DFT-r2SCAN predicts that the TiNi₃Zn₂ (110) surface (space group P4/mmm) (7.7 Å thick layer) has a work function of 4.36 eV.
DFT-PBEsol gives a slab model of the (100) surface of Ni₂AuGa (about 9 Å thick, orientation given in the ordered crystal's axes, with platinum in place of the outermost nickel) a work function of 4.98 eV.
DFT-PBEsol gives the SrZn₂Ge₂ (100) surface (space group P4/nmm) (4.3 Å thick layer) a work function of 3.76 eV.
DFT-r2SCAN predicts that the Mo₂Ru₄CuAl (112̄0) surface (space group R3̄m) (4.3 Å thick layer) has a work function of 4.86 eV.
DFT-PBEsol gives the MoAlN₂ (112̄0) surface (space group P3m1) (4.5 Å thick layer) a work function of 3.53 eV.
r2SCAN+D3(BJ) predicts that the Sr₂RhZn (112̄0) surface (space group R3m) (4.3 Å thick layer) (remark: doubtful) has a work function of 2.73 eV.
DFT-HSE06 predicts that the Ag₂Te₂Se (100) surface (space group C2/m) (10.4 Å thick layer) has a work function of 5.25 eV.
r2SCAN+SOC gives the (101) surface of MgTi2Ir2 (space group P4/mbm) (10.9 Å film) a work function of 3.80 eV.
r2SCAN+rVV10 gives the RhPtGe₂ (100) surface (space group Pmn2₁) (9.1 Å thick layer) a work function of 4.82 eV.
DFT-PBEsol predicts that the (100) surface of ZrTiAs (space group I4/mmm) (5.6 Å film) has a work function of 3.75 eV.
TM predicts that the AgAl₃ (100) surface (space group P4/nmm) (10.1 Å thick layer) has a work function of 4.21 eV.
DFT-PBEsol gives the NbPtGe (010) surface (space group Pnma) (3.9 Å thick layer) a work function of 4.50 eV.
r2SCAN-L gives the (110) surface of Pd4AuSn (space group C2/m) (14.2 Å film) a work function of 4.63 eV.
DFT-r2SCAN gives a (001) film of Rh2B (about 8 Å thick, with Au for the outermost Rh) a work function of 5.06 eV.
r2SCAN+SOC predicts that the TiV₂Ru (110) surface (space group F4̄3m) (4.2 Å thick layer) has a work function of 4.39 eV.
DFT-PBEsol gives the FeRhCo₂ (100) surface (space group I4̄m2) (7.2 Å thick layer) a work function of 4.76 eV.
r2SCAN+SOC predicts that the (11-20) surface of TiPt3Si6 (space group P3m1) (7.6 Å film) has a work function of 4.82 eV.
r2SCAN+D3(BJ)+SOC predicts that the ytterbium trialuminide (111) surface (space group Pm3̄m) (9.7 Å thick layer) has a work function of 3.69 eV.
DFT-r2SCAN predicts that the PtCu₃ (100) surface (space group I4/mmm) (9.3 Å thick layer) has a work function of 4.87 eV.
MGGAC gives the (001) surface of Ra2AuO3 (space group Immm) (13.4 Å film) a work function of 1.29 eV.
DFT-HSE06 predicts that the (010) surface of Sr2PdAg (space group P21/m) (4.6 Å film) has a work function of 2.75 eV.
vdW-DF predicts that the Co₂AgCu (100) surface (space group I4/mmm) (8.9 Å thick layer) has a work function of 4.20 eV.
r2SCAN+rVV10 predicts that the Ni₂HfGe₂ (100) surface (space group P4/nmm) (5.6 Å thick layer) has a work function of 4.45 eV.
DFT-PBEsol gives the HfCo₂B₂ (100) surface (space group I4/mmm) (3.4 Å thick layer) a work function of 4.35 eV.
r2SCAN+SOC gives the SrZn₂In (112̄0) surface (space group R3m) (8.8 Å thick layer) a work function of 3.55 eV.
r2SCAN+SOC predicts that the AgAl₈ (110) surface (space group I4/mmm) (12.1 Å thick layer) has a work function of 4.49 eV.
DFT-HSE06 predicts that the HfTa₂NbN₄ (112̄0) surface (space group P3m1) (7.5 Å thick layer) has a work function of 4.11 eV.
DFT-r2SCAN predicts that the Y₃ZnGa₂ (101̄0) surface (space group P3̄m1) (8.6 Å thick layer) has a work function of 3.37 eV.
r2SCAN+SOC gives the Ca₂MgAu (110) surface (space group P4/mmm) (5.1 Å thick layer) a work function of 2.71 eV.
DFT-PBEsol gives a nanosheet of Zr₂VS₄Te₂ (remark: doubtful) a work function of 5.32 eV.
DFT-r2SCAN predicts that the CaNi₄Sb₂ (100) surface (space group P4₂/mnm) (11.3 Å thick layer) has a work function of 3.86 eV.
optB88-vdW predicts that the SrPd₂Ge₂ (100) surface (space group I4/mmm) (8.7 Å thick layer) has a work function of 3.98 eV.